{"compound": "amorphous In-Ga-Zn oxide (In:Ga:Zn = 5:1:3)", "system": "O atom (neighbours Zn at 1.96 Å (which has 4 O), Zn at 1.98 Å (4 O), In at 2.16 Å (5 O), In at 2.28 Å (6 O)), defect-free, quenched sample 3", "method": "HSE06 ΔSCF on r2SCAN geometries", "remark": "not checked against measurements; a learned potential made the glass", "O 1s XPS binding energy shift vs. the mean over O atoms in the defect-free film [eV]": 0.27}